At the r²SCAN level, Hf3Zr2TiSn2 (Fmmm) shows an avg. distance from Hf to its 12 NNs of 3.108 Å.
According to PBE0, Al4SiC4 (P63mc) (+1% uniaxial strain along [1-100]) has a lowest zone-center optical phonon frequency (negative if imaginary) of 84.61 cm⁻¹.
At the vdW-DF-cx level, Hf<sub>3</sub>Si<sub>2</sub> (hafnium silicide) (#127) shows a DOS near E<sub>F</sub> (about ±0.2 eV) of 0.714 states/eV per atom.
According to rVV10, nickel(IV) oxide (NiO<sub>2</sub>) (#186) (+1.5% (0001) biaxial strain, out-of-plane dimension fixed) (remark: doubtful: it relaxed to a cell whose proportions differ from the given one's by over 8%) has a lowest zone-center optical phonon frequency (negative if imaginary) of 33.83 cm⁻¹.
At the GGA-PBEsol level, Zr<sub>2</sub>AgZn intermetallic (#123) (remark: without LO-TO splitting) shows an ω<sub>max</sub>(Γ) of 189 cm⁻¹.
At the PBEsol+SOC level, La2RuRhGe2 (P-4m2) shows a DOS near E<sub>F</sub> (about ±0.2 eV) of 0.478 states/eV per atom.
At the PET-OMat-S (machine-learned potential) level, Ga<sub>3</sub>AlN<sub>3</sub>Sb (#160) shows a lowest zone-center optical phonon frequency (negative if imaginary) of 39.64 cm⁻¹.
According to SevenNet-l3i5 (machine-learned potential), TiPd7 (Fm-3m) has a ΔE<sub>f</sub> of -0.33 eV/atom.
According to HSE06, MoSi2C3 (P3m1) has a mean atomic volume of 11.1 Å³ per atom.
At the GFN1-xTB (tight binding) level, ordered In<sub>0.2</sub>Ga<sub>0.8</sub>P (#160) shows an elastic stiffness coefficient c<sub>44</sub> of 32.90 GPa, a Poisson's ratio (Voigt–Reuss–Hill average) of 0.277, an empirically predicted hardness H<sub>V</sub> of 5.603 GPa, a longitudinal sound velocity v<sub>l</sub> (polycrystalline) of 5.508 km s⁻¹, a polycrystalline shear wave velocity of 3.060 km s⁻¹ and a Debye temperature Θ<sub>D</sub> from the average sound velocity of 356.9 K.
According to PET-OMAD-S (machine-learned potential), Hf2V3Pt (R-3m) has a ΔE<sub>f</sub> of -0.43 eV/atom.
According to r²SCAN, MgPtNiAl intermetallic (#216) has a DOS near E<sub>F</sub> (about ±0.2 eV) of 0.482 states/eV per atom, a Fermi-surface average of v<sub>F</sub> of 6.706 10⁵ m/s, an isotropically averaged Drude plasma energy of 7.136 eV and a directionally averaged resistivity–mean free path product of 7.690 10⁻¹⁶ Ω m².
At the HSE06 level, Sn<sub>2</sub>AsS (#166) (remark: doubtful: it includes the strain energy of another functional's geometry) shows a ΔE<sub>f</sub> of -0.13 eV/atom.
At the GGA-PBEsol level, BeMgCd<sub>2</sub>Se<sub>4</sub> (beryllium magnesium cadmium selenide) (#111) shows a ΔE<sub>f</sub> of -0.75 eV/atom.
At the GGA-PBEsol level, TiIrAl3 (P3m1) shows an elastic stiffness coefficient c<sub>33</sub> of 262.0 GPa, an elastic stiffness coefficient c<sub>44</sub> of 56.15 GPa, an isotropically averaged Drude plasma energy of 3.392 eV, an in-plane Drude plasma frequency of 2.850 eV, an ω<sub>p</sub> ∥ c of 4.274 eV and a directionally averaged resistivity–mean free path product of 16.37 10⁻¹⁶ Ω m².
At the G0W0+BSE level, AlBN<sub>2</sub> (#7) shows a refractive index at 589 nm including excitonic effects of 2.226.